{"compound": "Ta3VN4", "space_group": "P-6m2", "system": "(10-10) surface plane", "method": "DFT (r2SCAN)", "γ_surf [J/m2]": 2.82}
{"compound": "(As4S5)(S8)3", "space_group": "P1", "method": "r²SCAN+rVV10", "formation energy per atom [eV/atom]": -0.02}
{"compound": "K2Li2CuGaSe4", "space_group": "Ibam", "method": "the study of doping limits (r²SCAN, against HSE06's band edges)", "p-type pinning level E_pin − E_VBM [eV]": 0.28, "n-type dopability limit below the conduction-band minimum (CBM) [eV]": 1.40}
{"compound": "Al3TaN4", "space_group": "P63mc", "system": "(20-21) surface plane", "method": "DFT (r2SCAN)", "remark": "may be polar", "γ_surf [J/m2]": 2.28}
{"compound": "Hf2Ru5OsAl4", "space_group": "P-3m1", "system": "(11-20) surface plane", "method": "DFT (r2SCAN)", "remark": "on (11−20), next to Al, Hf, Os and Ru", "dissociative chemisorption energy of N2 with fragments on neighbouring sites at the r²SCAN level [eV]": -1.53}
{"compound": "PdF4", "space_group": "Fdd2", "method": "r²SCAN+rVV10", "elastic shear modulus [GPa]": 24, "Young's modulus E [GPa]": 62}
{"compound": "La3Co4Si2B2Br", "space_group": "I-4m2", "method": "DFT (PBEsol)", "net magnetization [μB per atom]": 0.00}
{"compound": "Cu8Cd15BeIn8S32", "space_group": "P-4", "method": "r²SCANh", "net magnetization [μB per atom]": 0.00}
{"compound": "Y3Sc7O14", "space_group": "Amm2", "system": "(100) surface plane", "method": "DFT (r2SCAN)", "γ_surf [J/m2]": 1.26}
{"compound": "ZnIn6Al2SnN10", "space_group": "P1", "system": "neutral point defect v_N", "method": "DFT (r2SCAN)", "net magnetic moment of the vacancy supercell relative to the pristine supercell [μB]": 0.00}
{"compound": "CeCuSi", "space_group": "P63/mmc", "method": "DFT (r2SCAN)", "average vacancy-set energy [eV]": 2.11}
{"compound": "TiMnCo2Sb2", "space_group": "I-42d", "method": "DFT (r2SCAN)", "formation energy per atom [eV/atom]": -0.38}